## Mn1 Pd2 in No. 62
PBEsol results
remark: not the ground state
mass per unit volume: 10.32 g cm⁻³
average nearest-neighbor distance: 2.622 Å
unit-cell parameter a: 5.371 Å
lattice parameter b: 4.005 Å
c: 8.011 Å
average Mn-site bond length (12 nearest neighbors): 2.741 Å

## Cd1 N1 Zr2 in No. 63
HSE06 results
V/N: 16.9 Å^3/atom

## Ge4 Pb1 S3 Te2 in No. 107
r2SCANh results
calculated Eg (direct): 0.456 eV

## S7 Se1 Sn2 Zr2 in No. 156
LDA results
hole effective mass mh* harmonically averaged over directions: 0.288 m₀